DFT results

## ordered BeGe0.5Si0.5Sb2 (I-4)
r²SCAN results
mass per unit volume: 5.015 g cm⁻³
mean distance to the closest neighbouring atom: 2.493 Å
unit-cell parameter a: 5.849 Å
unit cell dimension c: 11.72 Å
mean distance between the antimony site and the 4 closest atoms: 2.538 Å

## AlSiO3 (P-31m), -1% [1-100] uniaxial strain
HSE results
unit-cell parameter a: 4.676 Å
unit cell dimension c: 5.602 Å
mass per unit volume: 3.207 g cm⁻³
mean distance to the closest neighbouring atom: 1.701 Å
distance from silicon to the closest atom in its first coordination shell: 1.656 Å
longest Si bond length in the first coordination shell: 1.659 Å

## LaIrRhPt3 (Imma)
r²SCAN+rVV10 results
enthalpy of formation: -0.64 eV/atom

## B2 NiMn (Pm-3m), +2% [001] uniaxial strain
PBEsol+DMFT results
largest lasting magnetic moment of any d shell in the paramagnetic regime: 3.533 μ_B
largest equal-time local magnetic moment of any d shell: 3.685 μ_B